rhombohedral InGaZnO4(11-20) surface [R3m], film thickness 5.0 Å / PBEsol (remark: doubtful: the cells may differ in a second way, such as a distortion that only some of them made, so their differences needn't come from the stated change) / closest atom–atom distance 1.839 angstrom
arsenopyrite FeAsS / PBEsol / closest atom–atom distance 2.170 angstrom
monoclinic ordered GaP0.5As0.5 [C2/m] / PBE / closest atom–atom distance 2.226 angstrom
trigonal SrGaSiH(11-20) surface [P3m1], film thickness 8.4 Å / r2SCAN (remark: doubtful) / closest atom–atom distance 1.623 angstrom
rhombohedral LaCuNCl(11-20) surface [R3m], film thickness 8.0 Å / PBE (remark: doubtful) / closest atom–atom distance 1.815 angstrom
monoclinic ZnSnO3 [C2/m] / PBE / closest atom–atom distance 1.903 angstrom
monoclinic Hf4CN3 [C2/m] / PBE / closest atom–atom distance 2.260 angstrom
Ba2LaNbO6 [C2/m] / PBEsol / closest atom–atom distance 1.997 angstrom
H-LaBO3 / PBE / closest atom–atom distance 1.377 angstrom
AlIn5As6 [Cm] / PBEsol / closest atom–atom distance 2.477 angstrom
R-Nb2O5 / r2SCAN / closest atom–atom distance 1.778 angstrom
fergusonite YNbO4 [C2/c] / PBEsol / closest atom–atom distance 1.855 angstrom
monoclinic RuCo2 [C2/m] / PBEsol / closest atom–atom distance 2.387 angstrom
monoclinic Ni3In2Bi2 [C2/m] / PBE / closest atom–atom distance 2.684 angstrom
In4GaAs2Sb3 [Cm] / r2SCAN / closest atom–atom distance 2.484 angstrom
monoclinic ordered Cd0.5Zn0.5O [Cm] / r2SCAN / closest atom–atom distance 1.948 angstrom
AgAl3 [C2/m] / PBE / closest atom–atom distance 2.794 angstrom
monoclinic Pt2GeCO2 [Pc] / PBEsol / closest atom–atom distance 1.304 angstrom
fluorite-type SrCl2(111) surface, film thickness 16.0 Å / PBEsol (remark: doubtful) / closest atom–atom distance 2.974 angstrom
monoclinic Pb2O3 [P21/c] / PBE / closest atom–atom distance 2.146 angstrom
AgGaSeTe [Cm] / PBEsol / closest atom–atom distance 2.601 angstrom
FeCo4 [C2/m] / PBEsol / closest atom–atom distance 2.429 angstrom
monoclinic Ni5Ag2 [C2/m] / PBE / closest atom–atom distance 2.418 angstrom
monoclinic TiW [P21/m] / PBE / closest atom–atom distance 2.703 angstrom